Computed values

| Compound | Case | Functional | Remark | Result |
|---|---|---|---|---|
| vacancy on an As site with O incorporated, near the interface of Al2O3 on GaAs(001) with Ga termination | depth 1.7 Å in GaAs from interface 1, upper cation-terminated GaAs(001)/Al2O3 interface | r²SCAN | one site in one model; the defect moves or rebonds away from this site; not checked against measurements | energy released on binding a free O atom with the Fermi level at the bottom of the GaAs conduction band 5.74 eV |
| complex of added oxygen and a trivalent silicon center (back-bonded to three C) near the interface in structural model 3 of SiO2-covered polar-face 4H-SiC | 0.7 Å inside 4H-SiC from interface 1, SiO2/4H-SiC on the (0001) Si face | HISS | one site in one model; the site was built around H, so may be tight; a lower structure may be missing; not checked against measurements | binding energy with respect to atomic O (positive = exothermic binding), q = 0 → 0 4.71 eV; binding energy with respect to atomic O (positive = exothermic binding), q = -1 → -1 6.84 eV; binding energy relative to an isolated O atom with the Fermi level at midgap of 4H-SiC (positive = bound) 5.36 eV; binding energy with respect to free atomic oxygen for a Fermi level at the 4H-SiC conduction-band edge (positive means favourable) 6.84 eV |
| an N vacancy with added O near the interface of Si3N4 on the polar faces of GaN | 6.0 Å into the GaN from interface 2, the N face, (000-1), of GaN against Si3N4 | HSE | one site in one model; not checked against measurements | binding energy with respect to atomic O (positive = exothermic binding), q = +1 → +1 7.85 eV; binding energy relative to an isolated O atom (positive if bound) with the Fermi level at the valence band maximum of GaN 7.20 eV; binding energy with respect to free atomic oxygen for a mid-gap Fermi level in GaN (positive means favourable) 7.85 eV; energy released on binding a free O atom with the Fermi level at the bottom of the GaN conduction band 7.70 eV |